Task: estimate the r2SCAN ΔSCF result for a Ga atom (neighbours O at 1.85, 1.87 and 1.92 Å; H at 1.57 Å; nearest metal Zn at 3.04 Å; 1.57 Å from the defect) at an O vacancy holding two H (charge +2; as one H on metal and a hydroxyl; the missing O was bonded to 2 In and 1 Ga; nearest metals Ga at 1.8 Å, In at 2.4 Å, Zn at 2.9 Å, In at 3.0 Å and In at 3.7 Å) in a-InGaZnO4 (cooling rate 270 K/ps) (remark: not checked against measurements; a learned potential made the glass; without the cell's charged background, about 0.2 eV higher per unit of positive charge).
Answer: ΔBE(Ga 2p) relative to the Ga mean in the defect-free film 0.21 eV